Calculated properties

Compound  Case  Functional  Remark  Formation energy relative to 0.375 perovskite BaTiO3 + 0.625 perovskite BaZrO3 [meV per formula unit]
BaTiO3 (perovskite, 8 f.u. cell, 5 Zr in place of Ti)  one quasi-random cell, stress-free  GGA-PBEsol  not checked against measurements  37.1